Computed values

| formula | space group | system | method | HSE06 κph(300 K) along the crystallographic c axis from the Peierls–Boltzmann equation [W/(m K)] | experiment |
|---|---|---|---|---|---|
| MgSnP2 | I-42d | temperature: 300 | HSE06 | 22.43 | - |
| SrMg5O6 | C2/m | temperature: 300 | HSE06 | 4.00 | - |
| AgGaTe2 | I-42d | temperature: 300 | HSE06 | 2.08 | thermal conductivity = 1 W/(m K) (chalcopyrite, 300 K) |
| CuIn2AsTe2 | I-4m2 | temperature: 300 | HSE06 | 5.93 | - |
| In2Si2O7 | C2/m | temperature: 300 | HSE06 | 10.36 | - |
| stannite Cu2ZnSiTe4 | I-42m | temperature: 300 | HSE06 | 6.09 | - |
| Sr2ZrO4 | P42/ncm | temperature: 300 | HSE06 | 1.15 | - |
| Nd2MgNiO6 | R-3 | temperature: 300 | HSE06 | 2.57 | - |